Q: What does HSE06 give for a disordered solid solution of CdGeₓSi₁₋ₓAs₂ (x = 0.375) [I-42d]?
A: The calculated E_g bowing factor is 0.16 eV.

Q: What does HSE06 give for an In₂AlSb₃(001) slab [I-4m2] (terminated by half a plane of In, with Sb and In beneath, from the bulk band edges)?
A: The conduction band minimum below the vacuum level is 3.65 eV.

Task: estimate the r2SCAN result for a Sr₆Sc₂Al₄O₁₅(201) slab [C2] (terminated by half a plane of SrO, with SrAlO beneath).
Answer: energy of occupied surface states above the valence band maximum 0.77 eV, unoccupied surface-state position below the conduction band edge 0.98 eV and directionally averaged tensile surface stress -0.3 N/m

Task: estimate the r2SCAN result for Ga on Al's site next to Ga on Al's site in θ-Al2O3 [C2/m].
Answer: lowest energy found at a separation of 4.17 Å relative to the nearest-neighbor pair (charge state 0) -0.01 eV

Q: What does HSE06 give for the (110) surface of MgZnSi2P4 [I-4] (ending in P over ZnSi, from the bulk band edges)?
A: The conduction band minimum below the vacuum level is 4.14 eV.

Task: estimate the r2SCAN with HSE06 band edges result for a N substitutional on O (N_O) in CaBi₂O₄ [C2/c] (8f site at (0.22, 0.18, 0.16)).
Answer: trap level E_t − E_v (+/0) 1.04 eV, trap depth E_c − E_t (+/0) 2.62 eV, trap level E_t − E_v (0/-) 1.58 eV and trap depth E_c − E_t (0/-) 2.09 eV

Task: estimate the HSE06 result for a Rb₂ZrMo₃O₁₂(110) slab [C2/c] (terminated by O (out of RbMoO), with 2 O, RbMo (out of RbMoO) and RbO beneath, from the bulk band edges).
Answer: VBM depth below vacuum 8.81 eV

Q: What does HSE06 give for interstitial B diffusion in tetragonal ZrO₂ [P4₂/nmc] (3+ charge state) (remark: With this defect the whole of the smaller supercell can distort from the tetragonal structure, and fall in r2SCAN by 0.2 eV)?
A: The migration barrier within the (0 0 1) plane is 1.13 eV.

Task: estimate the r2SCAN+rVV10 result for AgRuF7 [P21/c].
Answer: shortest Ru–F distance 1.83 Å and shortest Ag–F distance 2.02 Å

Task: estimate the r2SCAN+rVV10 with HSE06 band edges result for a Pb substitutional on Bi (Pb_Bi) in Bi₃B₅O₁₂ [Pnma] (4c site at fractional coordinates (0.04, 0.25, 0.19), growth optimized for forming this defect) (remark: further charges may be stable).
Answer: defect formation energy of the +1 charge state for E_F at the valence band edge 1.52 eV, defect formation energy of the 0 charge state for E_F at the valence band edge 1.41 eV and defect formation energy of the -1 charge state for E_F at the valence band edge 2.31 eV

Q: What does r2SCAN give for a BaP₈(010) slab [P-1] (P-terminated, with BaP₂ beneath)?
A: The directionally averaged tensile surface stress is 0.7 N/m.

Q: What does HSE06 give for a SrCu₂(BO₃)₂(101) slab [I4/mcm] (O-terminated, with Cu beneath, from the bulk band edges)?
A: The VBM depth below vacuum is 6.30 eV.